DFT results

| Formula | Space group | Case | Method | Remark | Result |
|---|---|---|---|---|---|
| orthorhombic cesium ruthenium iridium arsenide CsRuIr<sub>2</sub>As<sub>3</sub>(0 0 1) surface | F222, no. 22 | slab: large | the study of adsorption in BEEF-vdW (on RPBE's structures) | - | σ(E<sub>ads</sub>) of CO from the BEEF-vdW ensemble 0.20 eV |
| Ba4SiN4 | P-43n | (110) surface | r2SCAN+rVV10 | - | E<sub>surf</sub> 1.12 J/m2 |
| tetragonal copper nickel aluminum sulfide Cu<sub>2</sub>NiAlS<sub>4</sub> | I-4, no. 82 | - | r²SCAN | - | K<sub>0</sub> 89 GPa |
| monoclinic cobalt monogermanide | C2/m, no. 12 | - | r²SCAN | another defect is cheaper | lowest formation energy of an A<sub>B</sub> + B<sub>A</sub> antisite defect pair 1.90 eV |
| orthorhombic neodymium aluminate | Imma, no. 74 | - | r²SCAN | - | clamped-ion dielectric permittivity ε(∞) 4.24; frequency of the softest optical mode at the Brillouin-zone center 52 cm-1; highest Γ-point phonon frequency including LO–TO splitting 776 cm-1 |
| orthorhombic tantalum gallium boride Ta<sub>3</sub>Ga<sub>2</sub>B<sub>4</sub> | Immm, no. 71 | - | r²SCAN | - | mean atomic volume 11.3 Å^3/atom |
| Ge2P2Se6 | R-3 | - | HSE06+D3 | - | net spin moment 0.00 μB per atom |
| rhombohedral InGeTe | R-3m, no. 166 | - | r2SCAN+rVV10 | - | enthalpy of formation -0.25 eV atom⁻¹ |
| rhombohedral samarium yttrium gold antimonide Sm<sub>2</sub>YAu<sub>3</sub>Sb<sub>4</sub> | R-3m, no. 166 | - | r²SCAN | - | mass per unit volume 9.12 g/cm^3; E<sub>hull</sub> (compound itself excluded from the hull) 200 meV atom⁻¹; Fermi-level density of states 0.41 per eV per atom |
| orthorhombic indium niobium molybdenum oxide InNbMoO<sub>7</sub> | Pca2<sub>1</sub>, no. 29 | - | r2SCAN+rVV10 | - | enthalpy of formation -2.31 eV atom⁻¹ |
| monoclinic La<sub>29</sub>As<sub>24</sub>Te<sub>4</sub>Se<sub>3</sub> | C2/m, no. 12 | - | r2SCAN+rVV10 | - | Wulff-shape surface energy Σγ_hkl A<sub>hkl</sub>/ΣA_hkl 0.50 J/m2; proportion of the equilibrium particle surface occupied by the dominant facet type 52 %; Wulff shape flatness 2.29; ΔE<sub>f</sub> (5 nm particle) -1.694 eV atom⁻¹ |
| wurtzite silicon carbide | - | vacancy on the C sublattice | r2SCAN, against HSE06's band edges | - | donor CTL below the CB minimum 1.27 eV; acceptor transition level relative to the valence band maximum 2.66 eV; deepest defect level measured from the nearest band edge 1.50 eV |
| Gd2Ru2O7 | Fd-3m | (110) surface | r²SCAN | - | E<sub>surf</sub> 1.41 J/m2 |
| tetragonal cesium magnesium phosphide CsMgP | P4/nmm, no. 129 | - | r²SCAN | - | mass per unit volume 3.56 g/cm^3; E<sub>hull</sub> (compound itself excluded from the hull) -145 meV atom⁻¹; E<sub>coh</sub> 2.71 eV atom⁻¹ |
| Ba8Ga3 | P-1 | (100) surface | PBEsol | - | E<sub>surf</sub> 0.42 J/m2 |
| tetragonal nickel titanium nitride NiTi<sub>17</sub>N<sub>18</sub> | P4/mmm, no. 123 | - | r²SCAN | - | maximum local magnetic moment 1.40 μ_B; saturation magnetic polarisation J<sub>s</sub> 0.00 T; magnitude of the spin polarization at the Fermi level 0.00 % |
| tetragonal manganese nickel zinc nitride MnNi<sub>8</sub>Zn<sub>3</sub>N<sub>3</sub> | P4/mmm, no. 123 | - | r²SCAN | - | mass per unit volume 8.02 g/cm^3; E<sub>hull</sub> (compound itself excluded from the hull) 31 meV atom⁻¹; E<sub>coh</sub> 4.15 eV atom⁻¹; Fermi-level density of states 0.49 per eV per atom |
| rhombohedral TiScMgLuO<sub>6</sub> | R-3, no. 148 | - | r²SCAN | - | net spin moment 0.00 μB per atom |
| Ag2GeTe2S | Cmc21 | - | r2SCAN+rVV10 | - | enthalpy of formation -0.09 eV atom⁻¹ |
| monoclinic Ni-Pd compound Ni<sub>5</sub>Pd<sub>7</sub> | C2/m, no. 12 | neutral vacancy on the Ni sublattice | r²SCAN | - | vacancy-induced change in total magnetic moment -0.68 μ_B |
| tetragonal potassium silver indium sulfide KAgIn<sub>2</sub>S<sub>4</sub> | I-4, no. 82 | - | r2SCAN+rVV10 | - | enthalpy of formation -0.80 eV atom⁻¹ |
| trigonal cerium uranium oxide Ce<sub>6</sub>UO<sub>15</sub> | P3m1, no. 156 | - | r²SCAN | - | mean atomic volume 13.5 Å^3/atom |
| monoclinic nickel hafnium oxide NiHf<sub>7</sub>O<sub>16</sub> | C2/c, no. 15 | - | HSE06 | - | calculated band gap with SOC 2.68 eV |
| hexagonal WTiMgBa<sub>3</sub>O<sub>9</sub> | P6<sub>3</sub>mc, no. 186 | - | r²SCAN | - | modulus of rigidity (G) 65 GPa; Young's modulus of elasticity 164 GPa |